Within r2SCAN+rVV10, the reaction TaCl5 → TaCl4* + Cl* (dissociative adsorption) on Mo(110) clean surface (periodic surface cell, 1.12 nm²) (remark: not checked against measurements) is found to have an E_ads before reaction (negative = bound) of -4.76 eV and a ΔE_rxn from the separated reactants to the product, at the most favourable site found of -5.56 eV.